r2SCAN on r2SCAN+rVV10 geometries gives a surface Al atom (bonded to 6 Ru and 3 Al, and to F and C of the adsorbate; 0.1 Å above the adsorbate-free surface's top heavy atom) beside reacted CF (split into C (on Al and Ru) and F (on Al and Ru)) on bare RuAl(110) surface (at a coverage of 1.00/nm²) (remark: other products may be lower) an Al Bader charge (ground state) of 2.10 e and an Al Bader charge (core-hole state, incl. hole charge) of 1.04 e. rev-vdW-DF2 predicts that a parallel bilayer of MoSe2 on WSe2 sliding from AbA BcB to AbA CaC stacking (stacking listed bottom to top, anions in uppercase, layers strained to a common in-plane lattice constant) (remark: not checked against measurements) has a unit cell length a of 3.296 Å, a change in electrostatic potential difference across the slab (vacuum above minus vacuum below) of 107.2 mV and a switchable 2D sheet polarization (half the size of the change in dipole per area normal to the plane) of 0.474 pC/m. scalar-relativistic r2SCAN gives the Al + Br system (two neutral atoms in free space) (lowest-lying electronic state obtained) a HOMO energy at 0.5 Å of -1.97 eV, a HOMO energy at 0.6 Å of -1.68 eV, a HOMO energy at 0.7 Å of -2.87 eV, a HOMO energy at 0.8 Å of -3.11 eV, a HOMO energy at 0.9 Å of -3.27 eV and a HOMO energy at 1 Å of -3.48 eV. scalar-relativistic r2SCAN gives the N + Na system (two neutral atoms in free space) (Φ = V/VC, with VC the bare-nucleus Coulomb repulsion, lowest electronic state found) (remark: not checked against measurements) a screening function at an interatomic distance of 0.3 Å of 0.229, a screening function at an interatomic distance of 0.35 Å of 0.187, a screening function at an interatomic distance of 0.4 Å of 0.152, a screening function at an interatomic distance of 0.45 Å of 0.123, a screening function at an interatomic distance of 0.5 Å of 0.0999 and a screening function at an interatomic distance of 0.6 Å of 0.0668. PBE0-D3(BJ)/SMD//B3LYP-D4 predicts that Si–N bond rupture upon H3PO4 attack on the silicon nitride model compound Si(OH)2F-NHSiH3 in aqueous media (3 additional explicit H₂O, etchant at 1 mol L⁻¹, associative reaction path) (remark: this method missed its lab check; ωB97M-V's Si-N barriers are far below those from measured etch rates) has a largest free energy barrier at 25 °C measured from the reactants or any preceding minimum of 30.2 kJ/mol and a log10 of the per-bond transition state theory rate in s⁻¹ at 25 °C in 1 M etchant of 7.5. binary-encounter-Bethe (BEB) theory on Hartree-Fock orbitals with an ωB97M-V threshold predicts that gaseous GeF4(NCMe) (name: (acetonitrile)tetrafluorogermanium) (remark: not checked against measurements) has a total electron-impact ionization cross section at the peak of 11.4 Å² and an electron energy at the peak of the ionisation cross section of 104 eV. r²SCAN gives a free-standing 0.72 nm thick (110) film of Al3Sc [Pm-3m] (5 atomic layers, both faces Al-terminated, with 4.2 O atoms/nm² adsorbed in an ordered layer on the top face, 300 K, current along [001], by projection on atomic spheres) a relative contribution of adsorbed oxygen to the ballistic conductance of 4.4 %, a fraction of the ballistic conductance carried by layer 1 from the top (Al) of 8.1 %, a fraction of the ballistic conductance carried by layer 2 from the top (Al/Sc) of 27.6 %, a fraction of the ballistic conductance carried by layer 3 from the top (Al) of 7.7 %, a fraction of the ballistic conductance carried by layer 4 from the top (Al/Sc) of 40.6 % and a fraction of the ballistic conductance carried by layer 5 from the top (Al) of 11.5 %. HSE predicts that an O vacancy with added 2 H near the interface of amorphous SiO2 on amorphous InGaZnO4 (model 2) (d_int = 5.7 Å (in a-SiO2, from interface #2)) (remark: one site in one model; the passivant doesn't stay bonded at the defect; includes a wider rearrangement of the stack; an unsure charge correction; not checked against measurements) has a passivation reaction energy at the midgap Fermi level of amorphous InGaZnO4, chemical potential set by H2 molecules (negative if exothermic) of -3.11 eV. LDA gives an AbA BcB-stacked WS2 bilayer at 0° twist (anion sites in capitals, lowest plane first, at a biaxial strain of +1%) (remark: not checked against measurements) a perpendicular distance between facing atomic planes of neighbouring layers of 2.917 Å, a potential step ΔV (upper minus lower vacuum) of -85.1 mV, an ω_shear (rigid layers) of 19.9 cm-1, a rigid-layer LBM frequency of 30.1 cm-1, an energy splitting of the two highest occupied bands at K of 97 meV and a difference in mean electrostatic potential at the atomic sites (upper layer minus lower) of -84.0 mV. ωB97M-V//ωB97X-D3(BJ) predicts that the gas-phase ion-pair formation e⁻ + TeH(OMe) → TeH⁻ + OCH3⁺ (rearranged) + e⁻ (remark: not checked against measurements) has an Eth (thermochemical, 0 K) of 7.13 eV. transition-state theory on rev-vdW-DF2//r2SCAN+rVV10 predicts that the reaction MoCp2H2 → C10H11Mo* + H* (by C-H scission; MoCp2H2 = bis(cyclopentadienyl)dihydridomolybdenum) at a full inhibitor layer of acetylacetone (enol) (bound by Hacac → C5H7O2* + ½ H2; 3.3 per nm²) on bare Mo(110) slab (supercell area 1.54 nm², p_gas = 10 Pa) (remark: not checked against measurements; a higher saddle may lie on the way; a product has no bond to the surface, and might desorb; with estimated vibrations) has a log₁₀ of the net reaction rate per surface site (s⁻¹) at 150 °C, side reactions ignored of -37.9, a log₁₀ of the net reaction rate per surface site (s⁻¹) at 250 °C, side reactions ignored of -30.9 and a log₁₀ of the net reaction rate per surface site (s⁻¹) at 350 °C, side reactions ignored of -26.1. PBE0-D3(BJ) predicts that the gas-phase reaction SeMe(NEt2) → SeMe + NEt2 has a reactant Se-N distance to the leaving group of 1.847 Å, a cumulative Wiberg-Mayer bond order of the leaving ligand to the remaining fragment of 0.95, a relaxed force constant of the bond that breaks of 271 N/m, an atoms-in-molecules (AIM) charge on the leaving ligand in the reactant of -0.34 e and a vertical bond dissociation energy, electronic energy only of 223 kJ/mol. rev-vdW-DF2 predicts that CH3C/W(110) (slab cell with a surface area of 1.14 nm²) has an average formation energy per adsorbed species at 0.9 per square nanometre, relative to CH4 and H2 in the gas phase of 0.43 eV, an average formation energy per adsorbed species at 3.5 per square nanometre, relative to CH4 and H2 in the gas phase of 0.37 eV, an average formation energy per adsorbed species at 5.3 per square nanometre, relative to CH4 and H2 in the gas phase of 0.60 eV, an average formation energy per adsorbed species at 7.0 per square nanometre, relative to CH4 and H2 in the gas phase of 0.68 eV, an average formation energy per adsorbed species at 8.8 per square nanometre, relative to CH4 and H2 in the gas phase of 0.90 eV and an average formation energy per adsorbed species at 9.7 per square nanometre, relative to CH4 and H2 in the gas phase of 1.07 eV. RPBE//r2SCAN+rVV10 gives the reaction Ir* + 3 HCOOH(g) → Ir(HCOO)3(g) + 1.5 H2(g) at the added Ir atom (originally bonded to 3 Ir) on Ir(111) with an adatom (1.59 nm² cell) (remark: not checked against measurements; its electronic state is in doubt) an overall reaction energy, normalised to the number of atoms removed of 1.36 eV. ωB97M-V//r2SCAN+rVV10 gives the reaction Ni* + 2 Cl* + 2 Hacac(g) → Ni vacancy + Ni(acac)2(g) + 2 HCl(g) at a top Ni atom (originally bonded to 5 Cl) on (10-14) NiCl2 surface (1.44 nm² slab cell) (remark: r2SCAN+rVV10 missed its lab check on which materials etch; another spin state is close in energy) an overall reaction energy, normalised to the number of atoms removed of 2.96 eV. CCSD(T)//ωB97X-D3(BJ) predicts that gaseous SiH3(CF3) (name: (trifluoromethyl)silane) (remark: the ion is at best metastable) has an EA_ad of -0.50 eV. r²SCAN predicts that the 30° Shockley partial in InAs [F-43m] (Burgers vector 1/6⟨112⟩, line along ⟨110⟩, glide plane (111), core structure: glide set, with its core atoms paired along the line, dipole array with cores 21 Å apart) (remark: not checked against measurements; the cell has little or no gap, so it may not be converged) has an average dislocation core energy of the As-core and In-core dislocations, core cutoff radius b of 0.127 eV/Å and an average line energy of the As- and In-terminated dislocation cores, sum of core, elastic strain and fault terms of 0.310 eV/Å. r2SCAN+rVV10 gives the reaction C=C + H2O → C(OH)-CH of one molecule with one C=C bond in a-C:H with 36 at.% H (modeled as C96H54) (at one 1.33 Å bond picked as typical, with the attacked C bonded to 3 C, and the double bond's other C to 3 C at angles of 108° and 125° to the bond) (remark: barely checked against measurements; the glass is a bond-switching model; probably about 0.2 eV too low, to judge by coupled cluster on molecules; the highest of 2 saddles) an energy of the transition state with respect to the separated reactants (free molecule and glass) of 2.54 eV and a barrier to reaction from the molecule's energetically most favourable state beside the bond of 2.73 eV. LAK on r2SCAN geometries gives an O atom (of a hydroxyl; neighbours Ga at 1.92 Å (which has 4 O), In at 2.21 Å (5 O); H at 0.992 Å; 0.99 Å from the defect) at interstitial H (charge -1; as a hydroxyl; nearest metals Ga at 2.5 Å, Zn at 2.7 Å, In at 2.8 Å, In at 3.1 Å and In at 3.1 Å) in low-density amorphous InGaZnO4 (4.75 g/cm³) (remark: such values missed their lab check; a learned potential made the glass; metals trap two of the electrons, and in HSE06 such forms are almost never as stable as charge +1; includes a lasting rearrangement of the glass) a C_Q(¹⁷O) of 6.28 MHz and an asymmetry parameter η of the electric field gradient tensor of 0.72. r2SCAN+rVV10 predicts that SiH3(NMe2) adsorbed on hydroxylated monoclinic ZrO2(-111), with 4.5 bridging OH per nm² (molecular adsorption, coverage 0.75 nm⁻²) (remark: a bond of the surface opens) has a Q_Bader(adsorbate), net of 0.27 e and a ΔE_vac on adsorption of -0.02 eV. HSE06 on r2SCAN+rVV10 geometries predicts that Hf-alloyed CaTiO3 perovskite with 2 Hf on the Ti sublattice per 8 formula units (one SQS supercell relaxed to zero stress, P21 symmetry) (remark: not checked against measurements) has a calculated band gap of 4.10 eV. PBEsol + dilute-defect thermodynamics with r2SCAN vibrations gives an Al vacancy defect (Vac_Al) in Cu2Al3 [P-3m1, #164] (site symmetry 3m., multiplicity 2) (remark: the same calculation in r2SCAN missed its lab check on diffusion in compounds) a log₁₀ of the thermal-equilibrium defect concentration per lattice site at 400 °C at exact stoichiometry of -6.4, a log10 ceq (per lattice site) at 400 °C, Al-rich by 0.2 at.% of -6.4 and a log10 ceq (per lattice site) at 400 °C, Cu-rich by 0.2 at.% of -6.4. RPBE//rev-vdW-DF2 gives Ti(CH3)CpCl2 adsorbed on Al-terminated Al3Ti(110) (remark: the same calculation in rev-vdW-DF2 missed its lab check) a formation energy relative to Ti(s), CH4(g), HCl(g) and H2(g) of 4.49 eV. r2SCAN on HSE06 geometries predicts that a substitutional Ge impurity at the N site (Ge_N) in wurtzite aluminum nitride [P63mc, #186] (charge +1, spin 1, about Cs symmetry, nucleus: N with 4 Al at 1.87 to 1.91 Å, 3.14 Å from the atom with the most spin, mean of 2 alike) has a ¹⁴N NQCC of 0.30 MHz and a Voronoi spin population of the atom of 0.080 electrons.